Rh2Mo (space group Cmcm); r²SCAN; single-crystal elastic constant C44: 139 GPa; single-crystal elastic constant C55: 134 GPa; single-crystal elastic constant C66: 135 GPa
MnHC2O3 (space group P2_1/c); r²SCAN; single-crystal elastic constant C46: 2.3 GPa